Calculated properties

AgInSeTe in No. 166; PBEsol (remark: without LO-TO splitting); highest-frequency Γ mode without LO–TO splitting 176 cm^-1